Simulation summary

crystal, space group, case, theory, result
cubic AlGaLaCa, F-43m, -, r²SCAN, plasma frequency 4.59 eV; root-mean-square Fermi velocity 5.99 ×10⁵ m/s; interconnect figure of merit ρλ 14.7 ×10⁻¹⁶ Ω m²
triclinic C13H18BrNO2, P-1, -, r2SCAN+rVV10, first-neighbor distance r(H–N) 1.03 Å; first-neighbor distance r(C–H) 1.08 Å; first-neighbor distance r(C–O) 1.26 Å; C–C nearest-neighbor distance 1.34 Å; first-neighbor distance r(C–Br) 1.90 Å
Zr2MnIr, P4/mmm, -, r²SCAN, ratio of absorption cross-section to particle volume for a small sphere suspended in water at wavelengths of 400 to 700 nm 15 μm²/μm³; ratio of absorption cross-section to particle volume for a small sphere suspended in water at wavelengths of 700 to 1350 nm 4.1 μm²/μm³
hexagonal In3CuSc8, P63mc, -, r²SCAN, bulk modulus 72 GPa
monoclinic Ti2TeSe3, Pm, -, r2SCAN+rVV10, imaginary dielectric function ε2 (interband only) at 0.5 eV 9.3; imaginary dielectric function ε2 (interband only) at 0.75 eV 19; imaginary dielectric function ε2 (interband only) at 1 eV 17; imaginary dielectric function ε2 (interband only) at 1.25 eV 21; imaginary dielectric function ε2 (interband only) at 1.5 eV 20; imaginary dielectric function ε2 (interband only) at 2 eV 8.4
Rb3NpPu2S6, C2/m, -, r2SCAN+rVV10 shifted to the HSE06 gap, "refractive index (589 nm, nearly ⊥ ab plane) 2.21; refractive index for 589 nm light polarised at an angle of 37° to the b-axis 3.12; refractive index at 589 nm in a direction 37° from the a axis 3.55"
triclinic K3TlI6O18, P-1, -, r²SCAN, electron occupation of the 5p subshell per iodine atom 2.2; normalized first moment of the occupied I 5p projected density of states about the VBM -4.87 eV; electron occupation of the 2p subshell per oxygen atom 5.0; normalized first moment of the occupied O 2p projected density of states about the VBM -2.15 eV
MoCr4, I4/m, -, r²SCAN, product of resistivity and electron mean free path along the least favourable axis 25.3 ×10⁻¹⁶ Ω m²
monoclinic AlCs6Sb3, P21/m, Mössbauer hyperfine parameters of 121Sb, r2SCAN+rVV10, average Mössbauer isomer shift (IS) referenced to InSb 0.86 mm/s
triclinic C17H13BrN4O2S, P-1, -, r2SCAN+rVV10, effective mass of holes in the a direction 3.6 m_0; hole mass mh at 3° off the b-axis 30 m_0
orthorhombic AlNi6Sc5, Immm, -, r²SCAN, reflectivity for light of wavelength 450 nm 38 %; reflectivity for light of wavelength 550 nm 35 %; reflectivity for light of wavelength 633 nm 40 %; reflectivity for light of wavelength 650 nm 42 %
Nb2RhS6, C2/m, -, r2SCAN+rVV10, electron occupation of the 4d subshell per rhodium atom 7.9; mean energy of the filled rhodium 4d states measured from the Fermi level -2.26 eV; electron occupation of the 4d subshell per niobium atom 3.9; electron occupation of the 3p subshell per sulfur atom 4.3; mean energy of the filled sulfur 3p states measured from the Fermi level -3.02 eV
tetragonal Ag2RbAsO4, I-42m, -, r²SCAN, electric field gradient Vzz at As -0.054 ×10²¹ V/m²; electric field gradient asymmetry η at the arsenic nucleus 0.00; magnitude of CQ(As) 0.407 MHz; As NQR frequency ν_NQR (highest line) 0.203 MHz; electric field gradient Vzz at O 11.8 ×10²¹ V/m²; electric field gradient asymmetry η at the oxygen nucleus 0.55
rhombohedral Rh3Tl2KF12, R-3m, -, r²SCAN, electric field gradient Vzz at K 2.53 ×10²¹ V/m²; electric field gradient asymmetry η at the potassium nucleus 0.00; magnitude of CQ(K) 3.68 MHz; K NQR frequency ν_NQR (highest line) 1.84 MHz; electric field gradient Vzz at Tl -13.8 ×10²¹ V/m²; electric field gradient asymmetry η at the thallium nucleus 0.00
orthorhombic Cu2Ca3Sb3, Cmcm, -, r²SCAN, CIELAB lightness L* 68; color coordinate a* 3; b* -7; chroma C* 8
orthorhombic Y2CaTe4, Cmcm, -, r2SCAN+rVV10 shifted to the HSE06 gap, long-wavelength refractive index 2.81; optical permittivity ε_opt 7.91; refractive index at 589 nm 3.20; Δn(λ → ∞) 0.062; refractive-index anisotropy at 589 nm 0.139; photon energy hν at the 1 per micron onset of direct absorption 1.78 eV
trigonal Zr2HfSe6, P-3m1, -, r2SCAN+rVV10, C11 121 GPa; C12 24.6 GPa; C13 8.9 GPa; C33 37.9 GPa; C44 11.3 GPa; C14 -3.3 GPa
orthorhombic Ag2SbBr6, Pnnm, -, r2SCAN+rVV10, volume per atom 29 Å3/atom
orthorhombic CoLa5Sb2, Pbam, -, r2SCAN+rVV10, plasma frequency 1.76 eV; root-mean-square Fermi velocity 2.22 ×10⁵ m/s; interconnect figure of merit ρλ 38.4 ×10⁻¹⁶ Ω m²; lowest Drude plasma frequency 1.21 eV; Drude plasma energy (maximum over directions) 2.09 eV; resistivity–mean free path product along the best axis 28.7 ×10⁻¹⁶ Ω m²
monoclinic In3ZnPd6, P21/m, -, r²SCAN, ΔHf -0.5 eV per atom
tetragonal AlIr2ZrLa, I-4m2, -, r²SCAN, plasma frequency 3.50 eV; root-mean-square Fermi velocity 3.67 ×10⁵ m/s; interconnect figure of merit ρλ 16.1 ×10⁻¹⁶ Ω m²; lowest Drude plasma frequency 2.85 eV; Drude plasma energy (maximum over directions) 3.78 eV; resistivity–mean free path product along the best axis 13.8 ×10⁻¹⁶ Ω m²
hexagonal ZnCuBa, P-6m2, -, r²SCAN, ΔHf -0.1 eV per atom
C11H8N3NiS4, P-1, -, r2SCAN+rVV10, magnetic polarization J 0.033 T
TaIrPd, Cmcm, -, r²SCAN, calculated band gap 0.0 eV
monoclinic Tc2O2F3, C2/c, -, r²SCAN, energy above the ground-state hull 0.0 meV per atom; cohesive energy per atom 5.02 eV per atom; density ρ 5.84 g/cm^3
orthorhombic Pd4Ni2As3, Amm2, -, r²SCAN, ε1 at 633 nm -2.5; dielectric loss factor ε″ at 633 nm wavelength 19
Sr2SmCu2NbO8, I4/mcm, -, r²SCAN, CBM effective mass 1.10 m_0
triclinic C7H9CuNO7P2, P-1, -, r2SCAN+rVV10, band-gap shift per unit pressure -3.1 meV/GPa; calculated band gap volume deformation potential 0.08 eV; calculated dE_g^dir/d ln V 0.08 eV; bulk modulus of elasticity 27.3 GPa
orthorhombic Pt2Pd2La3Ge4, Immm, -, r²SCAN, CIELAB lightness L* 68; color coordinate a* 4; b* 1; chroma C* 5
tetragonal In2Zn2Ca, I4/mmm, -, r²SCAN, volume per atom 22 Å3/atom
tetragonal GaPtNi2, P4/mmm, -, r²SCAN, bulk modulus 212 GPa
tetragonal In2Cs3I5Br2, I4/mmm, -, r2SCAN+rVV10, In 5s projected DOS at the Fermi level (states/eV per In atom) 0.38; In 5p projected DOS at the Fermi level (states/eV per In atom) 0.094; I 5p projected DOS at the Fermi level (states/eV per I atom) 0.12; Br 4p projected DOS at the Fermi level (states/eV per Br atom) 0.070